DFT results

HfSSe/WS$_{2}$ bilayer was studied in r2SCAN+rVV10 with HSE06 band edges (remark: this method failed a lab check: barrier for holes), where its valence-band edge of WS$_{2}$ above that of HfSSe equals 0.340 eV.
Within r2SCAN+rVV10, Co(0001)/NaTaO$_{3}$(120) (orthorhombic perovskite type) (remark: this method failed a lab check: a work of adhesion's change between two substrates) is found to have a separation work of 1.03 J/m2, an adhesion work (no more than twice the surface energy of the metal) of 1.03 J/m2 and an angle of contact of 127 °.
Pm-3m HfIr3(111) on P63mc BeO(0001)B, fit 2 was studied in r2SCAN+rVV10 with HSE06 band edges (remark: this method failed a lab check: a barrier's change between two metals on one substrate), where its Schottky barrier Φ$_{n}$ equals 4.79 eV and its Schottky barrier Φ$_{p}$ equals 4.80 eV.
Within HSE06 + spin-orbit coupling, a Ga$_{0.875}$Al$_{0.125}$Sb/Al$_{0.875}$In$_{0.125}$Sb heterostructure (substrate: GaSb(001)) is found to have a conduction-band edge of Al0.875In0.125Sb above that of Ga0.875Al0.125Sb of 0.361 eV, a valence-band edge of Ga0.875Al0.125Sb above that of Al0.875In0.125Sb of 0.275 eV, a calculated band gap of Ga0.875Al0.125Sb of 0.716 eV and a calculated band gap of Al0.875In0.125Sb of 1.35 eV.
Within r2SCAN+rVV10, PtF$_{4}$(010)/hexagonal MoTe$_{2}$(0001) is found to have an ideal work of separation (W$_{sep}$) of 0.633 J/m2, a minimum atom–atom distance between film and substrate of 2.74 Å and an interface dipole barrier of 4.59 eV.
P4/nmm LiOH(001) on Fm-3m HfO2(110) was studied in r2SCAN+rVV10, where its ideal work of separation (W$_{sep}$) equals 0.954 J/m2, its minimum atom–atom distance between film and substrate equals 1.54 Å and its interface dipole barrier equals -2.26 eV.
Imma BaAg2(011) on Fm-3m Al(111) was studied in r2SCAN+rVV10, where its ideal work of separation (W$_{sep}$) equals 1.35 J/m2, its minimum atom–atom distance between film and substrate equals 2.60 Å and its contact potential across the interface equals -1.75 eV.
F-43m ScNiSb(100) on Ima2 Ba2In2O5(100) was studied in r2SCAN+rVV10 with HSE06 band edges, where its valence-band edge of ScNiSb above that of Ba$_{2}$In$_{2}$O$_{5}$ equals 1.47 eV and its conduction-band edge of ScNiSb above that of Ba$_{2}$In$_{2}$O$_{5}$ equals -0.352 eV.
KNiF$_{3}$(110)/GaAs(110), fit 2 was studied in r2SCAN+rVV10, where its ideal work of separation (W$_{sep}$) equals 0.822 J/m2, its minimum atom–atom distance between film and substrate equals 2.05 Å and its interface dipole barrier equals -0.734 eV.
Within HSE06 with r2SCAN's spin-orbit shift, ZrNI/ZrNBr bilayer is found to have a calculated band gap of ZrNBr of 2.58 eV and a calculated band gap of ZrNI of 1.17 eV.
Within r2SCAN+rVV10, I41/amd Sn(100) on C2/c Ta2O5(100) (remark: this method failed a lab check: work of separation) is found to have an ideal work of separation (W$_{sep}$) of 0.461 J/m2.
Within r2SCAN+rVV10, cubic ZrO$_{2}$(111)/cubic HfO$_{2}$(111) is found to have an ideal work of separation (W$_{sep}$) of 2.53 J/m2, a minimum atom–atom distance between film and substrate of 2.19 Å and an interface dipole barrier of -0.0787 eV.
Within r2SCAN+rVV10, CoGe$_{2}$(110)/Cu$_{2}$GeTe$_{3}$(010) is found to have an ideal work of separation (W$_{sep}$) of 1.52 J/m2, a minimum atom–atom distance between film and substrate of 2.40 Å and a contact potential across the interface of -0.106 eV.
Cu(111)/ZrO$_{2}$(001) (baddeleyite structure) was studied in r2SCAN+rVV10, where its equilibrium interface separation d$_{eq}$ equals 1.72 Å.
Within r2SCAN+rVV10, R-3m KErTe2(10-11) on F-43m InP(110) is found to have an ideal work of separation (W$_{sep}$) of 0.417 J/m2, a minimum atom–atom distance between film and substrate of 2.50 Å and an interface dipole barrier of -1.13 eV.
Within r2SCAN+rVV10 with HSE06 band edges, Cmcm CaSO4(100) on I41/a NbO2(100) is found to have a valence-band edge of CaSO$_{4}$ above that of NbO$_{2}$ of -3.95 eV and a conduction-band edge of CaSO$_{4}$ above that of NbO$_{2}$ of 2.75 eV.